Calculated properties

[GGA-PBEsol] Re3N (Amm2), Sn substituting for Re (12-fold site), under +3% of biaxial strain in the (11-20) plane, 1 in 24: DOS near EF (about ±0.4 eV) = 0.509 states/eV per atom
[GGA-PBEsol] rock-salt CdS(110) (Fm-3m, no. 225), 17.2 Å film: surface energy = 0.73 J m-2